Simulation summary

## InGaZnO$_{4}$ in a low-density amorphous state at 4.75 g/cm³, Zn atom (neighbours O at 1.86, 1.88 and 1.91 Å; nearest metal Ga at 3.06 Å; 4.62 Å from the defect) at an O vacancy (charge +1; the missing O was bonded to 1 Ga and 2 Zn; nearest metals Ga at 1.8 Å, Zn at 2.6 Å, Zn at 2.8 Å, In at 3.0 Å and Ga at 3.7 Å)
r2SCAN results
remark: a learned potential made the glass; this form is never the stable one in HSE06
integrated s spin density within the atom's PAW sphere: 0.004 electrons
spin-up minus spin-down p occupancy of the atom's PAW sphere: 0.003 electrons
d-projected spin population within the atomic PAW sphere: 0.001 electrons